Q: What does ωB97M-V/SMD//B3LYP-D4 with no outer waters give for the [CuF2(OH)(H2O)]⁻ anion in water (square planar, doublet)?
A: The intrinsic atomic orbital charge on Cu is 1.44 e, the mean intrinsic atomic orbital charge per F ligand is -0.86 e, the intrinsic atomic orbital charge on the water ligand is 0.08 e, the intrinsic atomic orbital charge on the hydroxide ligand is -0.81 e, the intrinsic atomic orbital charge on the most positive H is 0.433 e and the spin population on Cu is 0.74.

Task: estimate the ωB97M-V/SMD//B3LYP-D4 with no outer waters result for the [Cu(C2H2N3)(H2O)4]⁺ cation in water (square pyramidal, doublet, ligand bound by 1 ring N; ligand, in any protonation state: 1,2,3-triazole).
Answer: intrinsic atomic orbital charge on Cu 1.43 e, intrinsic atomic orbital charge on the 1,2,3-triazole ligand -0.68 e, mean intrinsic atomic orbital charge per water ligand 0.06 e, intrinsic atomic orbital charge on the most positive H 0.445 e and spin population on Cu 0.74